Calculated properties

At the hybrid DFT (HSE06) level, Tl2CdGeSe4 (I-42m) shows a theoretical widest gap in the density of states around EF of 1.273 eV and a theoretical ε(lowest unoccupied) − ε(highest occupied) of 1.273 eV. Measurements on it find a band gap of 1.71 eV (tetragonal).

According to hybrid DFT (HSE06), Y2PdGa7 (P-4m2) has a density of electronic states g(E) within roughly 0.4 eV on either side of the Fermi level of 0.245 states/eV per atom.

At the hybrid DFT (HSE06) level, the (100) facet of AgPb2ClBr4 (C2/m) (11.9 Å thick film) shows an electron affinity χ of 4.07 eV.

According to hybrid DFT (HSE06), Sc6ReO12 (R-3) has a theoretical VBM–CBM gap of 1.59 eV.

At the DFT (r2SCAN) level, strontium replacing barium (6-fold site) in Ba4RhO6 (I4/mmm) (sublattice concentration 1/12) shows a density of electronic states g(E) within roughly 0.4 eV on either side of the Fermi level of 0.348 states/eV per atom.

According to PET-MAD-S 1.6+D3(BJ) (machine-learned potential), Cd3Mg2ZnSe5Te (Cm) has a Hill shear modulus of 17.45 GPa, an E_Hill of 46.80 GPa, a frequency of the highest optical mode at Γ in the computed cell of 309.6 cm^-1, a mixing energy relative to Cd3Zn3Se5Te and Cd3Mg3Se5Te in the Cm structure of 9.656 meV per atom, a νH of 0.341 and an isotropic aggregate VP of 3.842 km s⁻¹.

According to vdW-DF-cx, AgCl4 (C2/m) has a density of electronic states g(E) within roughly 0.4 eV on either side of the Fermi level of 0.423 states/eV per atom.

According to hybrid DFT (HSE06), Sc8GaB18 (C2/c) (intermediate defect pair) (remark: doubtful: it includes the strain energy of another functional's geometry) has a pair interaction energy E_int (negative values indicate attraction) of 0.027 eV.